DFT results

With DFT (PBEsol), we obtain for Ge₂Si (P3m1, No. 156) (-1.5% biaxial strain in the (0001) plane) a calculated energy band gap of 0.30 eV.

Calculations on MoNi₆Ru₃W₂ (C2/m, No. 12) with SevenNet-l3i5 (machine-learned potential) yield a bulk modulus B_0 of 246 GPa.

Calculations on MgNY₃ (Pm-3m, No. 221) with HSEsol yield a lowest optical phonon frequency at Γ (imaginary shown as negative) of 114.9 1/cm.

Calculations on H₂Rb₂S (C2/c, No. 15) with HSE06 hybrid DFT yield a calculated minimum direct energy gap of 4.424 eV.

Calculations on MgCdO2 (R3m) with MACE-MPA-0 (machine-learned potential) yield a lowest optical phonon frequency at Γ (imaginary shown as negative) of 89.95 1/cm.

Calculations on BeP₄PbSnZn (I-4, No. 82) with HISS yield a calculated minimum direct energy gap of 1.480 eV and a directional harmonic mean hole mass ⟨1/m_h*⟩⁻¹ of 0.214 m_e.

With r2SCAN meta-GGA, we obtain for Cs2Sn2Br2Cl3I (Amm2) an enthalpy of formation of -1.51 eV atom⁻¹.

With RPA@r²SCAN, we obtain for AlW₂ (I4/mmm, No. 139) an enthalpy of formation of 0.05 eV atom⁻¹.

With rVV10, we obtain for Sb4Se4Br3Cl (P3m1) a V/N of 30.1 Å3/atom.

With TASK, we obtain for AsO₆SrV (P312, No. 149) a m_e* of 1.32 m_e.

With GFN1-xTB (tight binding), we obtain for AlAs₂B₄P₃ (R3m, No. 160) (at 6 GPa) (remark: without LO-TO splitting) a highest optical phonon frequency at Γ of 754 1/cm.

With MACE-MPA-0 (machine-learned potential), we obtain for Cd2HgMgTe4 (Pmm2) a V/N of 36.4 Å3/atom.